Computed values

| compound | case | theory | remark | ΔBE(Al 2p3/2) vs. the substrate peak [eV] | initial-state term of ΔE<sub>B</sub>(Al 2p3/2) relative to the substrate line [eV] | relaxation contribution to the Al 2p3/2 chemical shift with respect to the substrate peak [eV] |
|---|---|---|---|---|---|---|
| amorphous Al<sub>2</sub>O<sub>3</sub> with 7.2 OH groups/nm² | surface Al atom (bonded to 5 O, and to S of the adsorbate; 2.0 Å below the adsorbate-free surface's top heavy atom) beside intact adsorbed EtSH, at a coverage of 0.90/nm² | r2SCAN ΔSCF on r2SCAN+rVV10 geometries | its lab check passed, but had no case like this; one small patch, and a learned potential made the glass; the surface is metastable, as it has a lower form | 0.63 | 0.64 | -0.01 |